zinc-blende InP in F-43m, interstitial H, charge +1; DFT-r2SCAN; minimum hydrogen–phosphorus separation r_min: 1.42 Å; minimum hydrogen–indium separation r_min: 2.16 Å; H–In distance (2nd to 4th nearest In atoms): 3.22 Å